Compound	Space group	System	Functional	Remark	Density of states within about 0.4 eV of the Fermi energy [states/eV per atom]	Spin polarisation near the Fermi level [%]	net spin magnetisation per cell [μ_B]	Maximum atom-resolved spin moment [μ_B]
Mn2CoGe	F-43m	Bi substituting for Co, 1 in 8	r²SCAN	doubtful: the run may have ended in a false, metastable or unconverged electronic or spin state	0.548	-20.38	60.52	3.926